Simulation summary

1. intermetallic Hf5Fe2Au (space group I4/mcm), neutral Au-site vacancy, 32-atom simulation cell: HSEsol density of states N(E) averaged over approximately EF ± 0.4 eV 0.638 states/eV per atom
2. SrFeRhAs2 (space group I-4m2), Sn substituting for As, 25% Sn: HSE06 (remark: doubtful: it relaxed to a cell whose proportions differ from the given one's by over 8%) density of states N(E) averaged over approximately EF ± 0.4 eV 0.264 states/eV per atom